Calculated properties

With HSE06 hybrid DFT, we obtain for the Va$_{O}$ defect in hexagonal lanthanum oxide (charge -1, spin 1/2, on the O site with 6 La at a mean 2.73 Å, about C3v symmetry, nucleus: La with 7 O at 2.31 to 2.76 Å, 3.86 Å from the atom with the most spin, mean of 3 alike) (remark: hardly checked against measurements for such a metal; this charge is never the stable one; the defect's images may have set the spin's place; the orbital term is left out, and may be large; the isotropic part lacks core polarization) a smallest-magnitude principal value of the ¹³⁹La hyperfine tensor of 14.3 MHz, an intermediate-magnitude principal value of the ¹³⁹La hyperfine tensor of 14.9 MHz and a principal ¹³⁹La hyperfine coupling of largest magnitude of 15.5 MHz.